## baddeleyite (zirconia), defect pair of interstitial fluorine and a chlorine dopant on an oxygen site (F$_{\mathrm{i}}$–Cl$_{\mathrm{O}}$), charge +1, spin 1/2, on the O site with 3 Zr at a mean 2.09 Å, about C1 symmetry, nucleus: Zr with 7 O at 2.04 to 2.36 Å and 1 Cl at 2.92 Å, 2.18 Å from the atom with the most spin
PBEsol on HSE06 geometries results
remark: this charge is never the stable one
⁹¹Zr nuclear quadrupole coupling constant (NQCC): 23.9 MHz
Voronoi atomic spin population ρ: -0.010 electrons

## a-InGaZnO (In:Ga:Zn = 2:1:3), metal atom (of those within 4 Å) whose 1s level changes most at interstitial H (charge +1)
LAK on r2SCAN geometries results
remark: such values missed their lab check; a learned potential made the glass; some sites include a lasting rearrangement of the glass
⁷¹Ga nuclear quadrupole coupling constant C_Q (mean absolute value, 4 sites with Ga in that position): 25.2 MHz
lower end of the range of unsigned ⁷¹Ga quadrupole couplings C_Q at 4 such gallium sites: 20.3 MHz
largest magnitude of the ⁷¹Ga quadrupole coupling constant C_Q over 4 sites where the metal is Ga: 27.4 MHz
standard deviation (1σ) of the magnitude of the ⁷¹Ga quadrupolar coupling constant C_Q over 4 sites where that atom is Ga: 3.3 MHz